Q: What does SevenNet-0 (machine-learned potential) give for monoclinic Mn$_{2}$Ti$_{7}$ (#12)?
A: The G$_{VRH}$ is 25.35 GPa, the Hill-averaged Young's modulus is 70.20 GPa, the Poisson's ratio (Voigt–Reuss–Hill average) is 0.385, the longitudinal sound velocity v$_{l}$ (polycrystalline) is 5.036 km s⁻¹, the polycrystalline transverse sound velocity is 2.179 km s⁻¹ and the elastic Debye temperature θ$_{D}$ is 294.7 K.

Q: What does PBEsol give for rhombohedral WNa$_{3}$O$_{3}$F$_{3}$ (#146)?
A: The G$_{VRH}$ is 25.09 GPa, the Hill-averaged Young's modulus is 64.05 GPa, the elastic constant C$_{11}$ is 88.90 GPa, the elastic constant C$_{12}$ is 36.59 GPa, the elastic constant C$_{13}$ is 29.69 GPa and the elastic constant C$_{33}$ is 66.17 GPa.

Task: estimate the PBEsol result for LaFeAl2O6 (R3) (remark: not the ground state).
Answer: G$_{VRH}$ 103.3 GPa, Hill-averaged Young's modulus 262.8 GPa, elastic constant C$_{11}$ 365.3 GPa, elastic constant C$_{12}$ 136.0 GPa and elastic constant C$_{13}$ 101.3 GPa

Q: What does MACE-MPA-0 (machine-learned potential) give for monoclinic Ca$_{4}$Sr$_{3}$Ba$_{2}$ (#12)?
A: The G$_{VRH}$ is 5.64 GPa, the Hill-averaged Young's modulus is 14.79 GPa, the Poisson's ratio (Voigt–Reuss–Hill average) is 0.311, the longitudinal sound velocity v$_{l}$ (polycrystalline) is 2.854 km s⁻¹, the polycrystalline transverse sound velocity is 1.496 km s⁻¹ and the elastic Debye temperature θ$_{D}$ is 134.3 K.

Task: estimate the SevenNet-l3i5 (machine-learned potential) result for orthorhombic La$_{6}$Ba$_{2}$Te$_{3}$S$_{5}$ (#44).
Answer: G$_{VRH}$ 21.12 GPa, Hill-averaged Young's modulus 55.87 GPa, maximum phonon frequency at Γ (simulation cell) 241.0 cm⁻¹, ΔH$_{mix}$ relative to BaLa$_{3}$Te$_{4}$ (Cmmm) and BaLa$_{3}$S$_{4}$ (Cmmm) 82.55 meV per atom, Poisson's ratio (Voigt–Reuss–Hill average) 0.323 and longitudinal sound velocity v$_{l}$ (polycrystalline) 3.801 km s⁻¹

Q: What does EAM (force field) give for trigonal Al$_{3}$AgNi$_{2}$ (#156) (remark: doubtful: it relaxed to a cell whose proportions differ from the given one's by over 8%)?
A: The G$_{VRH}$ is 37.39 GPa, the Hill-averaged Young's modulus is 100.2 GPa, the elastic constant C$_{11}$ is 160.7 GPa, the elastic constant C$_{12}$ is 79.27 GPa, the elastic constant C$_{13}$ is 70.03 GPa and the elastic constant C$_{33}$ is 174.0 GPa.

Q: What does SevenNet-0 (machine-learned potential) give for SrO3 (Aea2) (remark: doubtful: it relaxed to a cell whose proportions differ from the given one's by over 8%)?
A: The G$_{VRH}$ is 15.65 GPa, the Hill-averaged Young's modulus is 43.23 GPa, the maximum phonon frequency at Γ (simulation cell) is 807.5 cm⁻¹, the Poisson's ratio (Voigt–Reuss–Hill average) is 0.381, the longitudinal sound velocity v$_{l}$ (polycrystalline) is 4.635 km s⁻¹ and the polycrystalline transverse sound velocity is 2.029 km s⁻¹.

Q: What does PET-OMAD-S (machine-learned potential) give for tetragonal Nb$_{4}$TiTaGe$_{4}$ (#83)?
A: The G$_{VRH}$ is 89.19 GPa, the Hill-averaged Young's modulus is 227.2 GPa, the maximum phonon frequency at Γ (simulation cell) is 299.0 cm⁻¹, the ΔH$_{mix}$ relative to TiNb$_{2}$Ge$_{2}$ (P4/mbm) and TaNb$_{2}$Ge$_{2}$ (P4/mbm) is -3.185 meV per atom, the Poisson's ratio (Voigt–Reuss–Hill average) is 0.274 and the longitudinal sound velocity v$_{l}$ (polycrystalline) is 5.598 km s⁻¹.

Q: What does MACE-MPA-0 (machine-learned potential) give for monoclinic MoW$_{4}$Ta (#11)?
A: The G$_{VRH}$ is 135.2 GPa, the Hill-averaged Young's modulus is 358.4 GPa, the Poisson's ratio (Voigt–Reuss–Hill average) is 0.325, the longitudinal sound velocity v$_{l}$ (polycrystalline) is 5.515 km s⁻¹, the polycrystalline transverse sound velocity is 2.806 km s⁻¹ and the elastic Debye temperature θ$_{D}$ is 369.1 K.

Task: estimate the SevenNet-0 (machine-learned potential) result for monoclinic Ga$_{3}$AlNi$_{8}$Ti$_{2}$Sc$_{2}$ (#8).
Answer: G$_{VRH}$ 36.14 GPa, Hill-averaged Young's modulus 99.58 GPa, maximum phonon frequency at Γ (simulation cell) 327.4 cm⁻¹, ΔH$_{mix}$ relative to ScTiNi$_{4}$Al$_{2}$ (P$\bar{6}$m2) and ScTiNi$_{4}$Ga$_{2}$ (P$\bar{6}$m2) -0.995 meV per atom, Poisson's ratio (Voigt–Reuss–Hill average) 0.378 and longitudinal sound velocity v$_{l}$ (polycrystalline) 5.273 km s⁻¹

Task: estimate the PBEsol result for monoclinic In$_{2}$TlRbI$_{4}$ (#10).
Answer: G$_{VRH}$ 6.35 GPa, Hill-averaged Young's modulus 16.85 GPa, Poisson's ratio (Voigt–Reuss–Hill average) 0.326, longitudinal sound velocity v$_{l}$ (polycrystalline) 2.203 km s⁻¹, polycrystalline transverse sound velocity 1.120 km s⁻¹ and elastic Debye temperature θ$_{D}$ 107.4 K

Task: estimate the PBEsol result for monoclinic WScN$_{3}$ (#11).
Answer: G$_{VRH}$ 56.81 GPa, Hill-averaged Young's modulus 150.2 GPa, Poisson's ratio (Voigt–Reuss–Hill average) 0.322, longitudinal sound velocity v$_{l}$ (polycrystalline) 5.747 km s⁻¹ and polycrystalline transverse sound velocity 2.948 km s⁻¹

Task: estimate the PET-OMat-S (machine-learned potential) result for rhombohedral Zn$_{3}$HgSeTe$_{3}$ (#160).
Answer: G$_{VRH}$ 18.25 GPa, Hill-averaged Young's modulus 47.70 GPa, elastic constant C$_{11}$ 67.34 GPa, elastic constant C$_{12}$ 27.07 GPa, elastic constant C$_{13}$ 25.37 GPa and elastic constant C$_{33}$ 80.58 GPa

Q: What does PET-OMat-S (machine-learned potential) give for tetragonal La$_{4}$SrSe$_{5}$ (#139)?
A: The G$_{VRH}$ is 26.28 GPa, the Hill-averaged Young's modulus is 68.95 GPa, the elastic constant C$_{11}$ is 97.50 GPa, the elastic constant C$_{12}$ is 71.23 GPa, the elastic constant C$_{13}$ is 17.81 GPa and the elastic constant C$_{33}$ is 141.1 GPa.

Task: estimate the PET-OMat-S (machine-learned potential) result for monoclinic RhKSe$_{2}$ (#12).
Answer: G$_{VRH}$ 28.55 GPa, Hill-averaged Young's modulus 72.33 GPa, Poisson's ratio (Voigt–Reuss–Hill average) 0.267, longitudinal sound velocity v$_{l}$ (polycrystalline) 4.133 km s⁻¹, polycrystalline transverse sound velocity 2.331 km s⁻¹ and elastic Debye temperature θ$_{D}$ 268.8 K

Q: What does PET-OMat-S (machine-learned potential) give for Zr2Ti3Ni2 (C2/m)?
A: The G$_{VRH}$ is 23.88 GPa, the Hill-averaged Young's modulus is 66.97 GPa, the Poisson's ratio (Voigt–Reuss–Hill average) is 0.403, the longitudinal sound velocity v$_{l}$ (polycrystalline) is 4.887 km s⁻¹, the polycrystalline transverse sound velocity is 1.974 km s⁻¹ and the elastic Debye temperature θ$_{D}$ is 258.0 K.

Q: What does PET-OMat-S (machine-learned potential) give for monoclinic CdMgZn$_{2}$S$_{3}$Se (#6)?
A: The G$_{VRH}$ is 23.56 GPa, the Hill-averaged Young's modulus is 62.18 GPa, the maximum phonon frequency at Γ (simulation cell) is 343.2 cm⁻¹, the ΔH$_{mix}$ relative to Zn$_{2}$Cd$_{2}$S$_{3}$Se (Pmm2) and Zn$_{2}$Mg$_{2}$S$_{3}$Se (Pmm2) is -0.128 meV per atom, the Poisson's ratio (Voigt–Reuss–Hill average) is 0.319 and the longitudinal sound velocity v$_{l}$ (polycrystalline) is 4.732 km s⁻¹.

Task: estimate the MACE-MPA-0 (machine-learned potential) result for hexagonal Hf$_{4}$SbAs$_{2}$P (#187).
Answer: G$_{VRH}$ 61.52 GPa, Hill-averaged Young's modulus 157.9 GPa, elastic constant C$_{11}$ 169.7 GPa, elastic constant C$_{12}$ 69.76 GPa, elastic constant C$_{13}$ 111.7 GPa and elastic constant C$_{33}$ 191.6 GPa

Q: What does PET-OMat-S (machine-learned potential) give for monoclinic SnCr$_{2}$Si$_{3}$ (#5)?
A: The G$_{VRH}$ is 72.44 GPa, the Hill-averaged Young's modulus is 188.7 GPa, the maximum phonon frequency at Γ (simulation cell) is 418.3 cm⁻¹, the Poisson's ratio (Voigt–Reuss–Hill average) is 0.302, the longitudinal sound velocity v$_{l}$ (polycrystalline) is 6.431 km s⁻¹ and the polycrystalline transverse sound velocity is 3.422 km s⁻¹.

Task: estimate the PET-OMAD-S (machine-learned potential) result for monoclinic Al$_{2}$Ga$_{2}$B$_{2}$AsP$_{5}$ (#5).
Answer: G$_{VRH}$ 53.82 GPa, Hill-averaged Young's modulus 136.6 GPa, maximum phonon frequency at Γ (simulation cell) 637.0 cm⁻¹, ΔH$_{mix}$ relative to GaAlBP$_{3}$ (Imm2) and GaAlBAs$_{3}$ (Imm2) 7.778 meV per atom, Poisson's ratio (Voigt–Reuss–Hill average) 0.269 and empirically predicted hardness H$_{V}$ 8.127 GPa

Q: What does EAM (force field) give for monoclinic Ni$_{5}$Fe$_{2}$ (#12)?
A: The G$_{VRH}$ is 124.9 GPa, the Hill-averaged Young's modulus is 321.1 GPa, the Poisson's ratio (Voigt–Reuss–Hill average) is 0.286, the longitudinal sound velocity v$_{l}$ (polycrystalline) is 6.755 km s⁻¹, the polycrystalline transverse sound velocity is 3.700 km s⁻¹ and the elastic Debye temperature θ$_{D}$ is 560.2 K.

Task: estimate the PET-OMat-S (machine-learned potential) result for Zr2Ti3RuN6 (C2/m).
Answer: G$_{VRH}$ 117.5 GPa, Hill-averaged Young's modulus 304.2 GPa and Poisson's ratio (Voigt–Reuss–Hill average) 0.294

Q: What does PET-OMat-S (machine-learned potential) give for orthorhombic Cd$_{2}$Zn$_{4}$Ba$_{5}$ (#38)?
A: The G$_{VRH}$ is 7.18 GPa, the Hill-averaged Young's modulus is 19.05 GPa, the maximum phonon frequency at Γ (simulation cell) is 147.9 cm⁻¹, the ΔH$_{mix}$ relative to Ba$_{5}$Zn$_{6}$ (P$\bar{6}$m2) and Ba$_{5}$Cd$_{6}$ (P$\bar{6}$m2) is -6.472 meV per atom, the Poisson's ratio (Voigt–Reuss–Hill average) is 0.327 and the longitudinal sound velocity v$_{l}$ (polycrystalline) is 2.313 km s⁻¹.

Task: estimate the SevenNet-0 (machine-learned potential) result for orthorhombic Cu$_{2}$SiO$_{3}$ (#36).
Answer: G$_{VRH}$ 20.76 GPa, Hill-averaged Young's modulus 55.25 GPa, Poisson's ratio (Voigt–Reuss–Hill average) 0.331, longitudinal sound velocity v$_{l}$ (polycrystalline) 4.328 km s⁻¹, polycrystalline transverse sound velocity 2.178 km s⁻¹ and elastic Debye temperature θ$_{D}$ 310.5 K